Calculated properties

GePRb3Se7 (P-1)
functional: r2SCAN+rVV10
distance to the next valence band: 0.00 eV

InAlN2 (Pna21)
functional: r2SCAN
distance to the next valence band: 0.00 eV

LiPaS3 (lithium protactinium sulfide) (C2/m)
functional: r2SCAN+rVV10
distance to the next valence band: 0.13 eV

Na4Si2SrTe6 (C2)
functional: r2SCAN+rVV10
distance to the next valence band: 0.05 eV

C4H6AgN3O3S (P-1)
functional: r2SCAN+rVV10
distance to the next valence band: 0.01 eV

K3O13Si2Ta3 (P-62m)
functional: r2SCAN
distance to the next valence band: 0.00 eV

Mg2TeI2 (R-3m)
functional: r2SCAN+rVV10
distance to the next valence band: 0.00 eV

FrLuPo2 (R-3m)
functional: r2SCAN+rVV10
distance to the next valence band: 0.00 eV

Ca2MgCrN4 (calcium magnesium chromium nitride) (Pmn2_1)
functional: r2SCAN
distance to the next valence band: 0.14 eV

KPbInCl6 (potassium lead indium chloride) (P-31c)
functional: r2SCAN+rVV10
distance to the next valence band: 0.00 eV

Rb2KScH6 (rubidium potassium scandium hydride) (Fm-3m)
functional: r2SCAN
distance to the next valence band: 0.00 eV

Cs2La2HfS6 (cesium lanthanum hafnium sulfide) (C2/m)
functional: r2SCAN+rVV10
distance to the next valence band: 0.00 eV